formula & theory & result \\
\hline
homogeneous gas reaction NbF$_5$ + SiCl$_3$ → NbF$_4$ + SiCl$_3$F (abstraction route) & ωB97X-D3(BJ) & Hirshfeld charge of Nb in the first product 1.03 e; distance between the newly bonded Si and F atoms in the second product 1.58 Å; second-product Mayer bond order for the newly created Si–F bond 1.18; Hirshfeld charge of the silicon atom in the second product 0.42 e \\
homogeneous gas reaction Nb(CH$_3$)$_3$Cl$_2$ + SiH$_3$ → Nb(CH$_3$)$_3$Cl + SiH$_3$Cl (abstraction route) & ωB97X-D3(BJ) & Hirshfeld charge of Nb in the first product 0.73 e; distance between the newly bonded Si and Cl atoms in the second product 2.05 Å; second-product Mayer bond order for the newly created Si–Cl bond 1.13; Hirshfeld charge of the silicon atom in the second product 0.34 e \\